First-principles data

Li2ZnSiSe4 [Pc] by r²SCAN -> mean electron effective mass 0.82 electron masses
wurtzite manganese(II) oxide by r2SCAN+U -> mean electron effective mass 0.36 electron masses
Tl4PbO3 [No. 156] by r²SCAN -> mean electron effective mass 0.23 electron masses
GeO2 (germanium dioxide) [No. 119] by r²SCAN -> mean electron effective mass 0.52 electron masses
Mg4Se3 [P-43m] by r²SCAN -> mean electron effective mass 0.23 electron masses
NaBi(BO3)2 [No. 148] by r²SCAN -> mean electron effective mass 1.21 electron masses
SiS2OF6 [No. 1] by r2SCAN+D4 -> mean electron effective mass 4.66 electron masses